Crystal & Space group & Method & Result \\
\hline
Mn$_{2}$Fe$_{3}$Ga$_{3}$ & C2/m & r²SCAN & bulk elastic modulus 106 GPa \\
Tl$_{4}$Bi & R-3m & r²SCAN & modulus of rigidity 4 GPa; elastic modulus (E) 11 GPa \\
Zr$_{8}$C$_{4}$O$_{3}$ & R-3m & r²SCAN & D$_{calc}$ 6.78 g/cm^3; energy relative to the most stable decomposition products 15 meV per atom; cohesive energy per atom 7.38 eV/atom; DOS at the Fermi level 0.31 per eV per atom \\
WAl6 & Cmcm & r2SCAN+rVV10 & atomic volume 16.6 Å3/atom \\